Computed values

With r2SCAN, we obtain for As substituting for P in Cu3PSe4 (I-42m) (1 in 4) a length of lattice vector a of 5.520 Å, a cell length c of 10.87 Å, a mean distance between the dopant and its 4 nearest neighbours of 2.421 Å and a change in average atomic volume of 1.222 %.

Calculations on the Ag_Fe defect in FeSi (iron monosilicide) (Pm3̄m) (6.25% Ag) with PBEsol (remark: doubtful) yield a density of states within about 0.4 eV of the Fermi energy of 0.514 states/eV per atom.

With PBEsol, we obtain for the Fe₆Ga₂Al(100) surface (C2/m) (7.9 Å film) (remark: doubtful: the cells may differ in a second way, such as a distortion that only some of them made, so their differences needn't come from the stated change) a density of states within about 0.2 eV of the Fermi energy of 0.662 states/eV per atom and a spin polarization ratio near the Fermi energy of -33.36 %.

With PBEsol, we obtain for the (010) surface of NbW4Mo (Amm2) (6.3 Å film) (remark: doubtful: the cells may differ in a second way, such as a distortion that only some of them made, so their differences needn't come from the stated change) a work function Φ of 4.1 eV.